Zr2MnZn6 (P-3m1)
functional: r2SCAN
g(E$_F$): 0.52 per eV per atom

tetragonal LaMnAgSi$_2$ (I-4m2, no. 119)
functional: r2SCAN
average Bader volume per La atom: 21.8 Å^3
average Bader volume per Mn atom: 14.2 Å^3
average Bader volume per Ag atom: 19.9 Å^3
average Bader volume per Si atom: 20.3 Å^3

orthorhombic BaPdZn$_2$Ga (Imm2, no. 44)
functional: r2SCAN
formation energy from the elements: -0.44 eV/atom

orthorhombic LaRuIn (Pnma, no. 62)
functional: r2SCAN
5d-projected local density of states at the Fermi level per eV per lanthanum atom: 0.36
4f-projected local density of states at the Fermi level per eV per lanthanum atom: 0.062
4d-projected local density of states at the Fermi level per eV per ruthenium atom: 0.55
5s-projected local density of states at the Fermi level per eV per indium atom: 0.052
5p-projected local density of states at the Fermi level per eV per indium atom: 0.28

cubic Nb$_4$Ru$_7$Ge$_6$ (Im-3m, no. 229)
functional: r2SCAN
ε$_2$ at 3 eV excluding the intraband (Drude) term: 27
ε$_2$ at 5 eV excluding the intraband (Drude) term: 11

ZrCu (Pm-3m)
functional: r2SCAN
net spin moment: 0.39 μB/atom

trigonal Fe$_2$Si$_3$ (P-3m1, no. 164)
functional: r2SCAN
volume: 11.6 Å3/atom

tetragonal BaZrN$_2$ (I-42d, no. 122)
functional: r²SCAN shifted to the HSE06 gap
RI at 589 nm (polarization ⊥ c): 2.66
RI at 589 nm (along c): 2.53

CaRuIr2Ga4 (R-3m), 193Ir Mössbauer spectrum
functional: r2SCAN
Ir IS vs. Ir metal: -0.32 mm/s

monoclinic MnFe$_3$As$_4$ (Pm, no. 6)
functional: r2SCAN
plasma energy ħω_p: 1.72 eV
√⟨v_F²⟩: 2.44 ×10⁵ m/s
ρ·λ: 43.3 ×10⁻¹⁶ Ω m²
ω$_p$,min: 1.34 eV
maximum Drude plasma frequency: 1.89 eV
figure of merit ρλ along the optimal transport axis: 35.3 ×10⁻¹⁶ Ω m²

tetragonal FePdSi (P4/nmm, no. 129)
functional: r2SCAN
optical reflectivity R at 450 nm: 47 %
optical reflectivity R at 550 nm: 45 %
optical reflectivity R at 633 nm: 53 %
optical reflectivity R at 650 nm: 54 %

monoclinic N$_3$H$_{13}$S$_2$O$_8$ (C2/c, no. 15)
functional: r²SCAN+rVV10
N–H nearest-neighbor distance: 1.02 Å
H–O nearest-neighbor distance: 1.21 Å
S–O nearest-neighbor distance: 1.46 Å

orthorhombic YHf$_2$Sn (Cmcm, no. 63)
functional: r2SCAN
4d-projected local density of states at the Fermi level per eV per yttrium atom: 1.09
5d-projected local density of states at the Fermi level per eV per hafnium atom: 0.40
5s-projected local density of states at the Fermi level per eV per tin atom: 0.005
5p-projected local density of states at the Fermi level per eV per tin atom: 0.12

tetragonal Pd$_3$Cu (I4/mmm, no. 139)
functional: r2SCAN
volume: 14.2 Å3/atom

orthorhombic Ba$_2$RhPtSn$_4$ (Amm2, no. 38)
functional: r2SCAN
L*: 69
CIELAB red-green coordinate a*: 1
CIELAB yellow-blue coordinate b*: -1
C*: 2

orthorhombic Rb2CePd3S6 (Fmmm, no. 69)
functional: r²SCAN+rVV10
formation energy from the elements: -1.18 eV/atom

BaNbS4 (C2/c)
functional: r²SCAN+rVV10
plasma energy ħω_p: 1.00 eV
√⟨v_F²⟩: 2.18 ×10⁵ m/s
ρ·λ: 115 ×10⁻¹⁶ Ω m²
ω$_p$,min: 0.56 eV
maximum Drude plasma frequency: 1.41 eV
figure of merit ρλ along the optimal transport axis: 64.2 ×10⁻¹⁶ Ω m²

orthorhombic Nb$_2$Te$_3$O$_{11}$ (P2$_1$2$_1$2, no. 18)
functional: r2SCAN
EFG tensor eigenvalue V$_{zz}$ for Nb: -3.52 ×10²¹ V/m²
asymmetry parameter of the electric field gradient at Nb: 0.32
magnitude of e²qQ/h at the Nb site: 27.3 MHz
highest-frequency Nb NQR line: 4.51 MHz

orthorhombic Na$_3$Sr$_2$EuBiSb$_2$ (Amm2, no. 38), 151Eu Mössbauer spectroscopy
functional: r²SCAN+rVV10
isomer shift at Eu nuclei (EuF$_3$ standard): -11.8 mm/s
Eu quadrupole coupling constant: 13.64 mm/s
EFG tensor eigenvalue V$_{zz}$ for Eu: 10.9 ×10²¹ V/m²
asymmetry parameter of the electric field gradient at Eu: 0.00

tetragonal SrMg$_9$Al$_2$ (I4$_1$/amd, no. 141)
functional: r2SCAN
Mg–Al nearest-neighbor distance: 2.93 Å
Sr–Mg nearest-neighbor distance: 3.74 Å

tetragonal Sr$_2$Ag$_3$AuSn$_4$ (P-4m2, no. 115)
functional: r2SCAN
number of electrons in occupied 4d states per Ag atom: 9.8
DOS-weighted average of E − E$_F$ over occupied Ag 4d states: -5.23 eV
number of electrons in occupied 5d states per Au atom: 9.7
DOS-weighted average of E − E$_F$ over occupied Au 5d states: -4.77 eV
number of electrons in occupied 5s states per Sn atom: 1.6
DOS-weighted average of E − E$_F$ over occupied Sn 5s states: -7.33 eV

Cd(NH3)2F2 (C2/m)
functional: r²SCAN+rVV10
effective mass of holes at an angle of 3° to [101]: 0.93 m0
hole effective mass at 21° from the c axis: 3.3 m0
hole effective mass along the b axis: 3.7 m0

trigonal Y$_3$AsTe$_2$ (P-3m1, no. 164)
functional: r²SCAN+rVV10
4d-projected local density of states at the Fermi level per eV per yttrium atom: 0.71
4s-projected local density of states at the Fermi level per eV per arsenic atom: 0.007
4p-projected local density of states at the Fermi level per eV per arsenic atom: 0.082
5s-projected local density of states at the Fermi level per eV per tellurium atom: 0.006
5p-projected local density of states at the Fermi level per eV per tellurium atom: 0.081

tetragonal Ni$_7$Sn$_2$GeAs$_2$ (I4/mmm, no. 139)
functional: r2SCAN
ε$_2$ at 0.5 eV excluding the intraband (Drude) term: 58
ε$_2$ at 0.75 eV excluding the intraband (Drude) term: 71
ε$_2$ at 1 eV excluding the intraband (Drude) term: 49
ε$_2$ at 1.25 eV excluding the intraband (Drude) term: 50
ε$_2$ at 1.5 eV excluding the intraband (Drude) term: 34
ε$_2$ at 2 eV excluding the intraband (Drude) term: 23

La2RhTe (R-3m)
functional: r²SCAN+rVV10
5d-projected local density of states at the Fermi level per eV per lanthanum atom: 0.84
4f-projected local density of states at the Fermi level per eV per lanthanum atom: 0.076
4d-projected local density of states at the Fermi level per eV per rhodium atom: 0.086
5s-projected local density of states at the Fermi level per eV per tellurium atom: 0.011
5p-projected local density of states at the Fermi level per eV per tellurium atom: 0.16

cubic Sr$_2$AlNbO$_6$ (Fm-3m, no. 225)
functional: r²SCAN shifted to the HSE06 gap
long-wavelength refractive index: 2.04
high-frequency relative permittivity: 4.16
refractive index n (λ = 589 nm): 2.09
Abbe no.: 30
E$_{onset}$ (direct absorption, α = 1/μm): 4.75 eV
computed absorption threshold measured from the band-gap energy: 0.23 eV

tetragonal BaInGa$_3$ (I4mm, no. 107)
functional: r2SCAN
plasma energy ħω_p: 4.84 eV
√⟨v_F²⟩: 8.39 ×10⁵ m/s
ρ·λ: 18.8 ×10⁻¹⁶ Ω m²
ω$_p$,min: 3.64 eV
maximum Drude plasma frequency: 5.35 eV
figure of merit ρλ along the optimal transport axis: 15.6 ×10⁻¹⁶ Ω m²

hexagonal Nb$_4$InC$_2$O (P-6m2, no. 187)
functional: r2SCAN
average Bader volume per Nb atom: 13.1 Å^3
average Bader volume per In atom: 23.4 Å^3
average Bader volume per C atom: 11.1 Å^3
average Bader volume per O atom: 11.8 Å^3

TiPdAuZn (F-43m)
functional: r2SCAN
ε$_2$ at 0.5 eV excluding the intraband (Drude) term: 87
ε$_2$ at 0.75 eV excluding the intraband (Drude) term: 44
ε$_2$ at 1 eV excluding the intraband (Drude) term: 21
ε$_2$ at 1.25 eV excluding the intraband (Drude) term: 16
ε$_2$ at 1.5 eV excluding the intraband (Drude) term: 17
ε$_2$ at 2 eV excluding the intraband (Drude) term: 13

V2Ru3In (P4/mmm)
functional: r2SCAN
number of electrons in occupied 3d states per V atom: 3.7
DOS-weighted average of E − E$_F$ over occupied V 3d states: -3.02 eV
number of electrons in occupied 4d states per Ru atom: 7.4
DOS-weighted average of E − E$_F$ over occupied Ru 4d states: -3.26 eV
number of electrons in occupied 5s states per In atom: 1.0
DOS-weighted average of E − E$_F$ over occupied In 5s states: -7.11 eV

orthorhombic Y$_2$Cu$_2$O$_5$ (Pna2$_1$, no. 33)
functional: r²SCAN shifted to the HSE06 gap
long-wavelength refractive index: 1.96
high-frequency relative permittivity: 3.85
refractive index n (λ = 589 nm): 2.01
Δn (long-wavelength limit): 0.089
Δn at 589 nm: 0.108
Abbe no.: 26

hexagonal PdPtSi (P-62m, no. 189)
functional: r2SCAN
optical reflectivity R at 450 nm: 51 %
optical reflectivity R at 550 nm: 50 %
optical reflectivity R at 633 nm: 62 %
optical reflectivity R at 650 nm: 62 %